Calculated properties

Cs<sub>13</sub>NaMgGe<sub>16</sub> (space group P2<sub>1</sub>/c, monoclinic), (100) surface plane; r²SCAN (remark: may be polar); surface formation energy 0.31 J/m²
Zr<sub>2</sub>Sn (space group Pnma, orthorhombic), (103) surface plane; r²SCAN; surface formation energy 1.51 J/m²
Nd<sub>3</sub>CuSiS<sub>7</sub> (space group P6<sub>3</sub>, hexagonal), (10-11) surface plane; r²SCAN (remark: may be polar); surface formation energy 0.84 J/m²
Ti<sub>10</sub>GaSb<sub>6</sub> (space group P-31m, trigonal), (10-10) surface plane; r²SCAN; surface formation energy 1.24 J/m²
Lu<sub>4</sub>Ge<sub>3</sub> (space group I-43d, cubic), (100) surface plane; r²SCAN; surface formation energy 1.38 J/m²
Mo<sub>2</sub>AlB<sub>2</sub> (space group P4/mbm, tetragonal), (211) surface plane; r²SCAN; surface formation energy 2.93 J/m²
InTeI (space group P2<sub>1</sub>/c, monoclinic), (100) surface plane; r²SCAN+rVV10; surface formation energy 0.11 J/m²
half-Heusler ZrNiSb, (100) surface plane, without spin polarization; r²SCAN; surface formation energy 1.30 J/m²
OsAl<sub>2</sub> (space group I4/mmm, tetragonal), (105) surface plane; r²SCAN+rVV10; surface formation energy 2.56 J/m²
Y<sub>2</sub>GaSn (space group P2<sub>1</sub>/m, monoclinic), (111) surface plane; GGA-PBEsol; surface formation energy 1.09 J/m²
Al<sub>2</sub>O<sub>3</sub> (space group C2/c, monoclinic), (100) surface plane; GGA-PBEsol; surface formation energy 1.54 J/m²; vs experimental value: Al2O3 (phase not stated): mean surface energy 0.905 J/m² (face)
Sc<sub>2</sub>HfN (space group P3m1, trigonal), (10-15) surface plane; r²SCAN; surface formation energy 1.51 J/m²